Calculated properties

* Ni2SnGe (Pmmn): r2SCAN mean atomic volume 15.3 Å^3/atom